According to DFT-PBEsol, InGa₂P₂As (Imm2) (+1.2% uniaxial strain along [100]) has a longest distance from Ga to its first shell of neighbours of 2.441 Å and a mean transverse strain of -0.292 %. At the DFT-PBEsol level, PtCuAl intermetallic (I4mm) (at 9 GPa) shows a density of states within about 0.2 eV of the Fermi level of 0.353 states/eV per atom and a mean Fermi velocity of 8.169 10⁵ m/s. According to MACE-MPA-0 (machine-learned potential), PdCuNiSn intermetallic (Pmn2₁) has a lowest optical phonon at the zone centre (negative if imaginary) of 80.33 cm⁻¹. At the DFT-PBEsol level, L10 NiFe (P4/mmm) (at 3 GPa) shows a lowest optical phonon at the zone centre (negative if imaginary) of 216.8 cm⁻¹.